B4 zinc(II) oxide, Cr dopant on a Zn site, charge +2, spin 1, about C3v symmetry, nucleus: Cr with 4 O at 1.78 to 1.79 Å, part of the defect and with the most spin / r²SCAN on HSE06 geometries (remark: not checked against measurements) / nuclear quadrupole coupling e²qQ/h of ⁵³Cr -0.82 MHz
alpha-quartz SiO2 (P3221), Cr on Si's site, charge +1, spin 1/2, about C2 symmetry, nucleus: Cr with 4 O at 1.67 to 1.68 Å, part of the defect and with the most spin / PBEsol on HSE06 geometries (remark: not checked against measurements) / nuclear quadrupole coupling e²qQ/h of ⁵³Cr 28.9 MHz
c-elemental silicon, substitutional Cr impurity, charge -1, spin 3/2, about C3v symmetry, nucleus: Cr with 4 Si at 2.43 Å, part of the defect and with the most spin / DD-PBE0 on HSE06 geometries (remark: not checked against measurements) / nuclear quadrupole coupling e²qQ/h of ⁵³Cr 30.6 MHz
InGaZnO$_4$ (indium gallium zinc oxide) (P2/m), Cr dopant on a Ga site, Ga and Zn ordered in rows, charge +2, spin 1/2, about Cs symmetry, nucleus: Cr with 5 O at 1.63 to 2.15 Å, part of the defect and with the most spin / DD-PBE0 on HSE06 geometries (remark: not checked against measurements) / nuclear quadrupole coupling e²qQ/h of ⁵³Cr -30.7 MHz
monoclinic gallia, Cr dopant on a Ga site, charge +2, spin 1/2, on the Ga site with 4 O at a mean 1.84 Å, about Cs symmetry, nucleus: Cr with 4 O at 1.67 to 1.71 Å, part of the defect and with the most spin / r²SCAN on HSE06 geometries (remark: not checked against measurements) / nuclear quadrupole coupling e²qQ/h of ⁵³Cr 13.0 MHz
β-trisilicon tetranitride, Cr dopant on a Si site, charge -1, spin 3/2, about Cs symmetry, nucleus: Cr with 4 N at 1.89 to 1.91 Å, part of the defect and with the most spin / PBEsol on HSE06 geometries (remark: not checked against measurements; the sign means little, as η is near 1) / nuclear quadrupole coupling e²qQ/h of ⁵³Cr 33.6 MHz